Computed values

1. freestanding Hf$_{0.5}$Zr$_{0.5}$O$_2$ membrane with (112) faces and 8 cation layers, derived from the tetragonal P42/nmc polymorph, 3.6 × 3.6 × 5.2 Å cell setting, Hf/Zr ordered in alternate layers, 1 O removed per 37 Å² of each surface and 2 Cl added per atom removed: r2SCAN+rVV10 (remark: not checked against measurements; it may have no barrier to the lower form; only metastable) cation layer 7–8 spacing (numbering from the higher-E$_{vac}$ side) 1.627 Å